Simulation summary

We ran PBEsol+DMFT on TaNbCo4Al2 in No. 123 and found that its long-time d-shell moment in the paramagnet (maximum over sites) is 0.518 Bohr magnetons, its highest instantaneous on-site magnetic moment of the d electrons is 1.704 Bohr magnetons and its m*/m_band is 1.942.
We ran PBEsol+DMFT on the neutral phosphorus vacancy (site 1 of 3) in La2MnIr3P4 in No. 115 (30 atoms/cell) and found that its long-time d-shell moment in the paramagnet (maximum over sites) is 2.744 Bohr magnetons and its highest instantaneous on-site magnetic moment of the d electrons is 3.108 Bohr magnetons.
We ran PBEsol+DMFT on ZrTi4Co in No. 123 and found that its long-time d-shell moment in the paramagnet (maximum over sites) is 0.309 Bohr magnetons, its highest instantaneous on-site magnetic moment of the d electrons is 1.669 Bohr magnetons and its m*/m_band is 1.254.
We ran PBEsol+DMFT on IrCo5Al2 in Amm2 and found that its long-time d-shell moment in the paramagnet (maximum over sites) is 0.695 Bohr magnetons and its highest instantaneous on-site magnetic moment of the d electrons is 1.559 Bohr magnetons.
When a (101)-oriented slab of NbIr (thickness ~9 Å, V replacing the outermost Nb atoms) is calculated with PBEsol+DMFT, the long-time d-shell moment in the paramagnet (maximum over sites) is 0.864 Bohr magnetons, the highest instantaneous on-site magnetic moment of the d electrons is 2.105 Bohr magnetons and the m*/m_band is 1.469.
When the neutral oxygen vacancy (site 3 of 3) in LaBiRu2O6 in No. 44 (30 atoms/cell) is calculated with PBEsol+DMFT, the long-time d-shell moment in the paramagnet (maximum over sites) is 0.916 Bohr magnetons and the highest instantaneous on-site magnetic moment of the d electrons is 1.624 Bohr magnetons.
We ran PBEsol+DMFT on Co2B in No. 140 and found that its long-time d-shell moment in the paramagnet (maximum over sites) is 0.460 Bohr magnetons and its highest instantaneous on-site magnetic moment of the d electrons is 1.494 Bohr magnetons.
We ran PBEsol+DMFT on In substituting for Ni in FePt2Ni in P4/mmm (1 in 8) and found that its long-time d-shell moment in the paramagnet (maximum over sites) is 2.829 Bohr magnetons and its highest instantaneous on-site magnetic moment of the d electrons is 2.987 Bohr magnetons.
We ran PBEsol+DMFT on a (110) slab of Sr2Ni3 in No. 64 (film 4.5 angstroms in thickness) and found that its long-time d-shell moment in the paramagnet (maximum over sites) is 0.562 Bohr magnetons, its highest instantaneous on-site magnetic moment of the d electrons is 1.017 Bohr magnetons and its m*/m_band is 2.451.
We ran PBEsol+DMFT on a palladium dopant on a gallium site in delafossite AgGaO2 in No. 166 (on 1 of 7 sublattice sites) and found that its long-time d-shell moment in the paramagnet (maximum over sites) is 0.747 Bohr magnetons and its highest instantaneous on-site magnetic moment of the d electrons is 1.198 Bohr magnetons.
When a (001) slab of TiNi4P2 in No. 136 (film 3.5 angstroms in thickness) is calculated with PBEsol+DMFT, the long-time d-shell moment in the paramagnet (maximum over sites) is 0.151 Bohr magnetons, the highest instantaneous on-site magnetic moment of the d electrons is 1.592 Bohr magnetons and the m*/m_band is 1.571.
When a (100) slab of HfCrN in No. 129 (film 6.2 angstroms in thickness) is calculated with PBEsol+DMFT, the long-time d-shell moment in the paramagnet (maximum over sites) is 0.723 Bohr magnetons, the highest instantaneous on-site magnetic moment of the d electrons is 2.235 Bohr magnetons and the m*/m_band is 1.368.
When Ti2Co2Ni2GaAl in No. 115 is calculated with PBEsol+DMFT, the long-time d-shell moment in the paramagnet (maximum over sites) is 0.433 Bohr magnetons and the highest instantaneous on-site magnetic moment of the d electrons is 1.592 Bohr magnetons.
When the neutral silicon vacancy (site 1 of 3) in Ta2TiSi3C6 in No. 156 (36 atoms/cell) is calculated with PBEsol+DMFT, the long-time d-shell moment in the paramagnet (maximum over sites) is 0.088 Bohr magnetons and the highest instantaneous on-site magnetic moment of the d electrons is 1.470 Bohr magnetons.
We ran PBEsol+DMFT on a copper dopant on a nickel site in NiIn2Te4 in No. 82 (on 1 of 5 sublattice sites) and found that its long-time d-shell moment in the paramagnet (maximum over sites) is 0.490 Bohr magnetons and its highest instantaneous on-site magnetic moment of the d electrons is 1.048 Bohr magnetons.
When Nb2RhAl3 in P63/mmc is calculated with PBEsol+DMFT, the long-time d-shell moment in the paramagnet (maximum over sites) is 0.133 Bohr magnetons, the highest instantaneous on-site magnetic moment of the d electrons is 1.750 Bohr magnetons and the m*/m_band is 1.104.